DFT results

* InGaZnO4 in a low-density amorphous state at 5.53 g/cm³, In atom (bonded to 5 O; to 6 O without the defect; 2.42 Å from the defect) at an O vacancy (charge +2; the missing O was bonded to 3 In and 1 Ga; nearest metals Ga at 2.1 Å, In at 2.4 Å, In at 2.4 Å, In at 2.6 Å and In at 3.1 Å): DFT-r2SCAN (remark: not checked against measurements; a learned potential made the glass; without the cell's charged background, about 0.2 eV higher per unit of positive charge; with the core hole its sign may differ) initial-state In 1s binding-energy shift (relative to its element's mean in the defect-free film) 0.49 eV, initial-state In 1s binding-energy shift (relative to the same atom without the defect) 0.57 eV